r2SCAN run on wurtzite LiBr in P63mc finished: largest coupling of a longitudinal thickness vibration = 5.5 %, largest longitudinal piezoelectric strain coefficient = 16.2 pC/N, largest longitudinal piezoelectric stress coefficient = 0.28 C/m², largest longitudinal piezoelectric voltage coefficient = 325.8 mV m/N, hydrostatic piezoelectric coefficient = 0.2 pC/N, largest piezoelectric shear coefficient = 22.0 pC/N
r2SCAN run on CH2N2 in No. 43 finished: largest coupling of a longitudinal thickness vibration = 12.5 %, largest longitudinal piezoelectric strain coefficient = 5.4 pC/N, largest longitudinal piezoelectric stress coefficient = 1.95 C/m², largest longitudinal piezoelectric voltage coefficient = 63.8 mV m/N, hydrostatic piezoelectric coefficient = 3.4 pC/N, largest piezoelectric shear coefficient = 11.4 pC/N
r2SCAN run on MgLi2Cl4 in No. 33 finished: largest coupling of a longitudinal thickness vibration = 11.4 %, largest longitudinal piezoelectric strain coefficient = 20.1 pC/N, largest longitudinal piezoelectric stress coefficient = 0.34 C/m², largest transverse coefficient e31,f of a clamped film = 0.25 C/m², largest longitudinal piezoelectric voltage coefficient = 421.0 mV m/N, largest harvesting figure e31,f²/ε = 1.4 GPa
r²SCAN+rVV10 run on hexagonal lithium iodide finished: largest coupling of a longitudinal thickness vibration = 3.4 %, largest longitudinal piezoelectric strain coefficient = 14.6 pC/N, largest longitudinal piezoelectric stress coefficient = 0.20 C/m², largest transverse coefficient e31,f of a clamped film = 0.21 C/m², largest longitudinal piezoelectric voltage coefficient = 302.0 mV m/N, largest harvesting figure e31,f²/ε = 0.9 GPa
r2SCAN run on AlInCaS4 in No. 82 finished: largest coupling of a longitudinal thickness vibration = 11.1 %, largest longitudinal piezoelectric strain coefficient = 38.4 pC/N, largest longitudinal piezoelectric stress coefficient = 0.87 C/m², largest transverse coefficient e31,f of a clamped film = 1.65 C/m², largest longitudinal piezoelectric voltage coefficient = 239.0 mV m/N, largest harvesting figure e31,f²/ε = 18.4 GPa
r2SCAN run on RbHClF in No. 46 finished: largest coupling of a longitudinal thickness vibration = 10.0 %, largest longitudinal piezoelectric strain coefficient = 28.5 pC/N, largest longitudinal piezoelectric stress coefficient = 0.36 C/m², largest transverse coefficient e31,f of a clamped film = 0.26 C/m², largest longitudinal piezoelectric voltage coefficient = 461.4 mV m/N, largest harvesting figure e31,f²/ε = 1.2 GPa
r²SCAN+rVV10 run on K2BaBr4 in I-42d finished: largest coupling of a longitudinal thickness vibration = 0.2 %, largest longitudinal piezoelectric strain coefficient = 4.4 pC/N, largest longitudinal piezoelectric stress coefficient = 0.07 C/m², largest transverse coefficient e31,f of a clamped film = 0.09 C/m², largest longitudinal piezoelectric voltage coefficient = 69.7 mV m/N, largest harvesting figure e31,f²/ε = 0.1 GPa
r²SCAN+rVV10 run on Ti2TmNaO6 in No. 31 finished: largest coupling of a longitudinal thickness vibration = 14.6 %, largest longitudinal piezoelectric strain coefficient = 36.4 pC/N, largest longitudinal piezoelectric stress coefficient = 5.30 C/m², largest transverse coefficient e31,f of a clamped film = 5.67 C/m², largest longitudinal piezoelectric voltage coefficient = 43.6 mV m/N, largest harvesting figure e31,f²/ε = 41.9 GPa